Compound, Space group, Theory, Bulk modulus [GPa]
Pr5Pb2Bi2, Cmce, r2SCAN, 52
MgMo2O7 (magnesium dimolybdate), P21/c, r2SCAN+U, 33
Ag6InSb, Pmm2, r2SCAN, 88
TiTaCu2, P4/nmm, r2SCAN, 154
Cu2Pd3Se4, P21/c, r2SCAN, 59
BiPd2Te2, P63/mmc, r2SCAN, 42
Ca4OsN4, P-1, r2SCAN, 99
HgCd5O6, C2/m, r2SCAN, 145
NiRhSb6, C2/m, r2SCAN+rVV10, 91
Sc2RuRh, Fm-3m, r2SCAN, 153
Ho2MoC2, P42/mnm, r2SCAN, 155
Rb3(O2)2F, Immm, r2SCAN, 24